According to r2SCAN, CdCuLa2As2O2 [P-4m2, No. 115] has a number of electrons in occupied 5d states per La atom of 1.4, a band center ε_5d − EF of occupied La states of -3.69 eV, a number of electrons in occupied 4f states per La atom of 0.2, a band center ε_4f − EF of occupied La states of -2.75 eV, a number of electrons in occupied 3d states per Cu atom of 9.8 and a band center ε_3d − EF of occupied Cu states of -2.43 eV.
At the r2SCAN level, Pt6IrRh [C2/m, No. 12] shows a rhodium site moment of 0.87 μB and an iridium site moment of 0.39 μB.
According to r2SCAN+rVV10, GeTeSe [Pmm2, No. 25] has an imaginary dielectric function ε2 (interband only) at 0.5 eV of 4.5, an imaginary dielectric function ε2 (interband only) at 0.75 eV of 1.6, an imaginary dielectric function ε2 (interband only) at 1 eV of 1.4, an imaginary dielectric function ε2 (interband only) at 1.25 eV of 1.8, an imaginary dielectric function ε2 (interband only) at 1.5 eV of 2.4 and an imaginary dielectric function ε2 (interband only) at 2 eV of 6.3.
According to r2SCAN, AuPd2AgO4 [P2/m, No. 10] has a heat of formation of -0.4 eV per atom.
According to r2SCAN+rVV10, C16H15ClN2OS [P-1, No. 2] has a mean C Bader volume of 9.8 Å3, a mean H Bader volume of 6.1 Å3, a mean O Bader volume of 17.3 Å3, a mean N Bader volume of 13.0 Å3, a mean S Bader volume of 32.2 Å3 and a mean Cl Bader volume of 29.5 Å3.
According to r2SCAN, CuHfGe [P63/mmc, No. 194] has a Cu–Ge nearest-neighbor distance of 2.37 Å and a Hf–Cu nearest-neighbor distance of 2.88 Å.
According to r2SCAN, Mn2Fe2NiIrGa2 [P-4m2] has a ρλ along the worst axis of 74.2 ×10⁻¹⁶ Ω m².
According to r2SCAN+rVV10, Bi3InPd [C2/m, No. 12] has a hyperbolic bandwidth of 0.00 eV and an avg. Im ε_inter for λ from 800 to 2500 nm of 61.
At the r2SCAN level, Ba2ThIrO6 [Fm-3m] shows a real part ε1 of the complex permittivity for 633 nm light of 4.7 and an imaginary dielectric function ε2(633 nm) of 0.05.
At the HSE06 level, Li2K2SiO4 [P-1, No. 2] shows a computed lowest direct bandgap of 6.03 eV and a computed electronic band gap Eg with SOC included of 5.90 eV.
At the r2SCAN level, TbMoO4Cl [C2/m] shows an effective electron mass at 26° to the a direction of 1.2 m_e, an electron m* (∥ b) of 1.4 m_e and an effective mass of electrons at an angle of 26° to the normal of the ab plane of 2.1 m_e.
At the HSE06 level, UScF6 [Fm-3m, No. 225] shows a computed lowest direct bandgap of 2.53 eV.
According to r2SCAN, NiCeH4 [P21/m, No. 11] has a Ni–H nearest-neighbor distance of 1.62 Å and a Ce–H nearest-neighbor distance of 2.41 Å.
At the r2SCAN level, Ga2PtRhCa [I-4m2, No. 119] shows a wavelength of the dip in R(λ) of 720 nm and a dip reflectance of 54 %.
At the r2SCAN level, In5ScSr4 [P4/mmm, No. 123] shows an imaginary dielectric function ε2 (interband only) at 3 eV of 7.5 and an imaginary dielectric function ε2 (interband only) at 5 eV of 4.6.
According to r2SCAN, CuPt2Pd2 [Immm, No. 71] has a mean Bader charge on palladium atoms of 0.06 e, a mean Bader charge on platinum atoms of -0.26 e and a mean Bader charge on copper atoms of 0.41 e.
According to r2SCAN, Zn2Au2AgMg [P-3m1, No. 164] has an Ag-4d N(EF) per eV per Ag atom of 0.036, an Au-5d N(EF) per eV per Au atom of 0.046 and a Zn-3d N(EF) per eV per Zn atom of 0.005.
At the HSE06 level, CuRb2I2Cl2 [Cmce, No. 64] shows a maximum absolute site-projected moment within Cu spheres of 0.55 μB.
At the r2SCAN level, SrAlPuO6 [P-31c] shows an electron effective mass m* of 15.00 m_e.
At the r2SCAN level, Re2RbCsO8 [R-3m, No. 166] shows a hull distance of 26 meV/atom, a cohesion energy of 5.30 eV per atom, a crystallographic density Dx of 4.93 g/cm³ and an energy of formation including the spin-orbit interaction of -2.016 eV per atom.
According to r2SCAN shifted to the HSE06 gap, Th2(BO4)(PO4) [P21/c] has a n (λ = 589 nm, E at 43° to a) of 1.91, a 589 nm refractive index for polarization 29° off the c-axis of 1.93 and a n (E ∥ b, λ = 589 nm) of 1.95.
At the r2SCAN+rVV10 level, TlCs2Sb [P21/m, No. 11] shows an electron effective mass m* of 0.92 m_e.
At the r2SCAN level, Hg2KRb2F7 [I4/mmm, No. 139] shows an E(VB) − E(VB−1) of 0.00 eV.
At the r2SCAN+rVV10 level, Ba2SnS4 [Pna21] shows an electron effective mass m* of 4.90 m_e.